(110) face of silicon with one hydrogen atom chemisorbed on each outermost atom, band of the symmetric Hf-Cl stretch of Cl bonded to Hf (one mode per cell) at the reacting site after the step Si-H* + HfCl4 → Si-HfCl3* + HCl, A_cell = 1.3 nm²; r2SCAN+rVV10 (remark: not checked against measurements; this method's intensities are noisy on Si and Ge, and weak ones by twofold or more; the product may have lower forms); absolute IR intensity A per cell (E-field perpendicular to the surface) 14 km/mol
Q³ α-cristobalite SiO2(101) surface (4.9 SiOH nm⁻²), band of the bend of OH bonded to Si (mixed with the Si-O stretch of OH bonded to Si; the higher in wavenumber of 2 such; 4 modes per cell) at the reacting site after the step Hf-O-H* + HfCl4 → Hf-O-HfCl3* + HCl (earlier: HfCl4 binds at O-H and loses Cl as HCl, then H2O replaces the grafted group's Cl with OH, releasing HCl (three times)), A_cell = 1.6 nm²; rev-vdW-DF2 (remark: not checked against measurements; the product may have lower forms); absolute IR intensity A per cell (E-field perpendicular to the surface) 150 km/mol
β-Si3N4(0001) functionalized with NH2 at 6.0/nm² and NH at 6.0/nm², band of the N-H stretch of weakly hydrogen-bonded NH bonded to Hf and Si (one mode per cell) at the reacting site after the step N-H* + Hf(NEtMe)4 → N-Hf(NEtMe)3* + HNEtMe, A_cell = 1.5 nm²; PBEsol (remark: not checked against measurements; the product may have lower forms); absolute IR intensity A per cell (E-field perpendicular to the surface) 6.4 km/mol